DFT results

monoclinic hafnium oxide [P2₁/c, monoclinic], La_Hf–Y_Hf center, charge -1, spin 1/2, about C1 symmetry, nucleus: Hf with 7 O at 2.01 to 2.33 Å, 2.06 Å from the atom with the most spin by DD-PBE0 on HSE06 geometries (remark: this charge is never the stable one) → spin-up minus spin-down electron count in the atom's Voronoi cell -0.014 electrons
4H-silicon carbide [P6₃mc, hexagonal], Pt_Si defect, 4H polytype, charge 0, spin 1, on the hexagonal site of Si, about Cs symmetry, nucleus: C with 4 Si at 1.88 to 1.89 Å, 4.76 Å from the atom with the most spin, mean of 4 alike by r2SCAN on HSE06 geometries (remark: the ground state is unsure) → spin-up minus spin-down electron count in the atom's Voronoi cell 0.022 electrons